Task: estimate the DFT-r2SCAN result for PtIrCa6Sr2 [Fm-3m, no. 225].
Answer: absorption cross section per particle volume (C_abs/V) for a small sphere immersed in water, 400 to 700 nm 39 μm²/μm³ and absorption cross section per particle volume (C_abs/V) for a small sphere immersed in water, 700 to 1350 nm 8.7 μm²/μm³

Q: What does DFT-r2SCAN give for PtPd3Ge [C2/m, no. 12]?
A: The absorption cross section per particle volume (C_abs/V) for a small sphere immersed in water, 400 to 700 nm is 18 μm²/μm³ and the absorption cross section per particle volume (C_abs/V) for a small sphere immersed in water, 700 to 1350 nm is 4.4 μm²/μm³.